| Formula | Symmetry | System | Method | Remark | Result |
|---|---|---|---|---|---|
| CrOCl (chromium(III) oxychloride) | - | Se-for-Cl substitution in a sheet, Se doping level: 12.5% | LDA | doubtful | conduction band minimum below the vacuum level 5.5 eV |
| cubic KCdCl3 (potassium cadmium trichloride) | Pm-3m | - | revPBE+D3(BJ) | - | average volume per atom 29 Å³ per atom |
| tetragonal In4Sb2AsP | P-42m | - | PBE | - | B_0 44 GPa |
| trigonal TiMoS3Se | P3m1 | Nb-for-Ti substitution, substitution level 1/4 | MACE-MPA-0 (machine-learned potential) | doubtful: it includes the strain energy of another functional's geometry | substitution energy E_sub 0.3 eV |
| tetragonal Fe5Co4Ni | P4/mmm | Cu-for-Fe substitution (next to 8 Co), Cu doping level: 20% | PBE+D2 | - | mean density of states in a window of roughly ±0.4 eV centred on E_F 0.794 states/eV per atom; spin polarisation in the vicinity of the Fermi level -57.90 %; net μ_spin per cell 18.1 μB; highest spin moment of any atom 2.745 μB |
| orthorhombic In2AlP2Sb (010) surface | Imm2 | film 4.3 angstroms in thickness | HSE06 | - | VBM depth below vacuum 4.9 eV |
| hexagonal Li2AgP (0001) surface | P63/mmc | film 15.3 angstroms in thickness | r2SCAN | - | mean density of states in a window of roughly ±0.2 eV centred on E_F 0.053 states/eV per atom |
| rhombohedral KLiNb2O6 | R3 | - | PBEsol | - | average volume per atom 12 Å³ per atom |
| K2BiSbO6 | R3 | - | PBE | - | shear modulus (VRH average) 26.67 GPa; Young's modulus E in the Hill approximation 69.19 GPa; ω_max(Γ) of the simulation cell 593.7 1/cm; ΔH_mix relative to KSbO3 (R-3) and KBiO3 (R-3) 2.031 meV/atom; ν_H 0.297; isotropic aggregate V_P 4.334 km s⁻¹ |
| hexagonal ordered AlSe0.5S0.5 | P-6m2 | neutral Al-on-Se antisite defect, calculated in a cell of 32 atoms | HSE06 | - | theoretical energy of the lowest unoccupied state relative to the highest occupied state 0.111 eV; highest spin moment of any atom 0.060 μB |
| ordered Zr0.5Ti0.5Se2 | - | freestanding sheet | PBE | - | mean density of states in a window of roughly ±0.4 eV centred on E_F 0.191 states/eV per atom |
| trigonal SnSi5 (11-20) surface | P3m1 | hydrogen-terminated film, 5.9 Å thick | PBEsol | - | theoretical electronic band gap 1.4 eV |